Computed values

Crystal & Symmetry & Case & Theory & Remark & m$_{e}$* [m₀] \\
\hline
LuScGe$_{2}$O$_{7}$ & C2 & - & PBEsol & - & 0.44 \\
PbBiPO$_{6}$ & P312 & - & HSE06 & - & 0.40 \\
MgCdZn$_{4}$Se$_{6}$ & P3m1 & - & MS-PBEl & - & 0.12 \\
Mg$_{3}$BeZn$_{2}$S$_{6}$ & Cm & - & r2SCAN & - & 0.27 \\
Sc$_{2}$In$_{2}$AlN$_{5}$ & R3m & R3m chemical order, 12% hetero-pairs & r2SCAN & - & 0.66 \\
MgAg2SiTe4 & I-42m & -1% uniaxial strain along [110] & PBEsol & - & 0.09 \\
ordered SnS$_{0.2}$Se$_{1.8}$ & P3m1 & - & r2SCAN & - & 0.35 \\
Ba2BiTaO6 & R-3 & at 6 GPa & PBEsol & - & 0.48 \\
CsSrBi & P4/nmm & pressure: 1 GPa & HLE16 & - & 0.26 \\
Na$_{3}$Cu$_{3}$P$_{2}$Se$_{2}$S$_{6}$ & P1 & - & HLE16 & doubtful & 0.81 \\
C$_{6}$H$_{14}$N$_{2}$ & P2$_{1}$/c & under biaxial strain of +2.25% in the (001) plane, other dimensions fixed & r²SCAN+D3(BJ) & - & 1.32 \\
copper metavanadate & P-1 & [001] axis strained uniaxially by +2% & PBEsol & doubtful & 3.01 \\
Cd$_{2}$HgZnTe$_{4}$ & Cm & under +3% shear between [001] and [010] & r2SCAN & - & 0.06 \\
HfTiNi2Si2 & R3m & -1% biaxial strain in the (0001) plane & r2SCAN & - & 0.78 \\
CO2 & Pnma & at 0.5 GPa & r²SCAN+D3(BJ) & - & 0.78 \\
ScAl$_{6}$BN$_{8}$ & P3m1 & - & HSE06 & - & 1.23 \\
ScCN2F & Cmcm & - & r²SCAN+SOC & - & 0.56 \\
La$_{2}$CCl$_{2}$ & P-3m1 & - & rVV10 & - & 0.54 \\
HgCd$_{2}$SSe$_{2}$ & Cm & - & SCAN & - & 0.05 \\
MgZn5O6 & C222 & -1.6% biaxial strain in the (010) plane & r2SCAN & - & 0.23 \\
MgCd$_{3}$Hf$_{4}$N$_{8}$ & C2 & - & revTPSS & - & 0.45 \\
CaMgGe$_{2}$P$_{4}$ & I-4 & - & HSE06 & - & 0.26 \\
KHCl$_{2}$ & R-3m & - & r²SCAN+rVV10 & - & 0.51 \\
ordered In$_{0.5}$Al$_{0.5}$Cl$_{3}$ & C2 & - & LDA & - & 0.72 \\
BaNiO2 & Cmcm & +1.6% biaxial strain in the (100) plane & PBEsol & doubtful & 1.34 \\
ordered Ba$_{0.2}$Sr$_{0.8}$O & C2/m & - & PBEsol & doubtful & 0.51 \\
Sr$_{2}$PbB$_{3}$P$_{3}$O$_{15}$ & C2 & [100] axis strained uniaxially by +3% & r2SCAN & doubtful & 2.81 \\
CaAu$_{2}$GeS$_{2}$Se$_{2}$ & C2 & -1.2% equibiaxial strain in (100) & r²SCAN+D3(BJ) & - & 0.30 \\
germanium disulfide & I-42d & - & r2SCAN & - & 0.87 \\
SnH$_{7}$N$_{3}$O$_{3}$ & P2$_{1}$/c & - & r2SCAN & doubtful & 4.17 \\
InCrGaF6 & C2 & - & rMS-RPBEl & doubtful & 2.36 \\
C$_{10}$H$_{8}$Br$_{2}$F$_{2}$N$_{2}$Pd & P-1 & - & HISS+SOC & doubtful & 1.83 \\